compound, symmetry, case, theory, remark, result
adsorbate-free Mo(110), -, "C atom (bonded to H, 2 C and Ru; one of 3 alike) of intact adsorbed (benzene)(1,3-cyclohexadiene)ruthenium, surface coverage 0.89 nm⁻²", PBEsol ΔSCF on r2SCAN+rVV10 geometries, "not checked against measurements; partly dissociated, with a bond stretched by over 18%; a charge-transfer final state, so the main line may lie higher", "core-level C 1s binding-energy shift (relative to C bonded to H, 2 C and Ru in gaseous Ru(C6H6)(chd), a weighted mean over 8 such atoms, after adding the adsorbate-free surface's work function) -0.66 eV"
hydroxylated C-type (bixbyite) In₂O₃(111) with 3.4 bridging OH per square nanometre, -, "etch step *In + *OH + HF(g) + HF(g) → *In-F + HF(g) + H2O(g) (HF turning OH into H2O, with a second HF as the proton's relay), 1.78 nm² supercell", RPBE//r2SCAN+rVV10, not checked against measurements; a barrierless path may exist; a higher saddle may lie on the way; the saddle covers only a later part of the step; the saddle may be that of another motion, E_act (measured from the beginning of the reaction pathway) 0.04 eV; E(TS) − E(separated reactants) -1.25 eV
α-cristobalite SiO2(101) with 4.9 single silanols per nm², -, "band of the Si-O stretch of OH bonded to Si (mixed with the bend of OH bonded to Si; motion of the slab's own bonds; 8 modes per cell) at the reacting site after the step O-SiMe3* + AlCl3 → O-AlCl2* + SiMe3Cl (earlier: SiMe3(NMe2) binds at O-H and loses NMe2 as HNMe2), 1.6 nm² cell", rev-vdW-DF2, the product may have lower forms, d_avg of the bonds involved in the stretching mode 1.640 Å
beta-silicon nitride, P6₃/m, "Mg–Si complex (Mg_Si–Si_N), on N bonded to 3 Si at 1.73 Å on average, magnetization 1 μB per cell at charge +2 and 0 μB per cell at charge +1, not the lowest-energy form at charge +2", HISS + one-dimensional multiphonon theory with HSE06 coupling, "depends on where the coupling is taken; such values missed their lab check badly, and real capture can be far faster", "direct nonradiative multiphonon hole capture cross section at T = 300 K, initial charge state +1 1.9e-20 cm²"
OH-covered (0001) face of α-Al₂O₃ bearing 15.3 bridging OH groups per square nanometre, -, "ordered monolayer of the aminosilane C10H16F9NSi (O-H* + R-SiMe2(NMe2) → O-SiMe2R* + HNMe2, R = 1H,1H,2H,2H-perfluorohexyl), coverage 3.41 molecules nm⁻², 2 per surface cell", r2SCAN+rVV10 on rev-vdW-DF2 geometries, not checked against measurements, energy change per molecule on reaction of the gas with the uncoated surface (negative if energy is released) 0.35 eV
amorphous HfO2 on amorphous InGa3Zn2O8, -, Hf atom (bonded to 5 O at 2.01 to 2.28 Å and 1 Hf at 3.26 Å; 2.1 Å from the defect's centre; 2.5 Å into the amorphous HfO2 from the interface) at an O vacancy (charge 0; 1.1 Å into the amorphous HfO2 from the interface) in a stack, HSE06, one small model of the interface, ground-state Hf partial charge from intrinsic atomic orbitals 1.22 e
niobium mononitride (NbN), P6̄m2, "Ni diffusion by exchange with a vacancy, on the Nb sublattice, in a pair with one Nb vacancy", optB86b-vdW on r2SCAN geometries, not checked against measurements, "vacancy–solute binding energy, positive for attraction 0.42 eV"
rock-salt phase of ZnO containing 4.17 at.% Li (cation basis) with a compensating O-site vacancy fraction of 2.08%, -, "cell and ions relaxed to zero stress, single Zn₄₆Li₂O₄₇ SQS cell", r2SCAN+rVV10, -, ECN(Zn) 5.9; average bond length of Zn 2.118 Å; ECN(Li) 5.3; average bond length of Li 2.125 Å; ECN(O) 5.9; average bond length of O 2.119 Å
reaction SiH3N(CH3)2* → SiH2N(CH3)2* + H* on Si-terminated C54-TiSi2(111) precovered with 3.9 (Cp) per nm², -, 1.82 nm² surface supercell, r2SCAN+rVV10//rev-vdW-DF2, the same calculation in rev-vdW-DF2 missed its lab check on clean surfaces' barriers; it may split as it lands; the layer has a lower arrangement that the search missed; getting through the layer probably has a higher barrier, Ea from the adsorbed reactant 0.51 eV
wurtzite gallium(III) nitride, -, "Ru substituting for Ga (Ru_Ga), charge -1, spin 2, about Cs symmetry, nucleus: Ga with 4 N at 1.91 to 1.96 Å, 3.22 Å from the atom with the most spin, mean of 4 alike", DD-PBE0 on HSE06 geometries, the ground state is unsure, ⁶⁹Ga nuclear quadrupole coupling eQV_zz/h -10.8 MHz; spin-up minus spin-down electron count in the atom's Voronoi cell 0.017 electrons
ordered Hf₀.₅Zr₀.₅O₂, Pc, "W–vacancy complex (W_Hf–V_O), polar orthorhombic phase, Hf and Zr in alternate (001) planes, charge -2, on the O site with 2 Zr at 2.04 to 2.16 Å and 1 Hf at 2.13 Å, atom: O with 1 W at 2.04 Å, 1 Zr at 2.10 Å and 1 Hf at 2.13 Å, 2.0 Å from the defect", r2SCAN ΔSCF, such values missed their lab check, "ΔEB(O 1s) relative to the same site in the perfect lattice -0.41 eV; O 1s core-level binding energy shift relative to the average over O sites in the perfect crystal -0.63 eV; initial-state component of the oxygen 1s XPS chemical shift, referenced to the same crystallographic site in the defect-free host -0.18 eV; final-state term of the O 1s CLS (referenced to the equivalent site in the defect-free bulk) -0.23 eV"
titanium diboride (TiB₂), P6/mmm, "AlB₂-type phase, stretched in the [0001] direction under uniaxial stress conditions", r2SCAN, -, length of the most stretched Ti–B bond at 0% tensile strain 2.376 Å; length of the most stretched Ti–B bond at 1% tensile strain 2.385 Å; length of the most stretched Ti–B bond at 2.5% tensile strain 2.400 Å; length of the most stretched Ti–B bond at 5% tensile strain 2.424 Å; length of the most stretched Ti–B bond at 7.5% tensile strain 2.450 Å; length of the most stretched Ti–B bond at 10% tensile strain 2.476 Å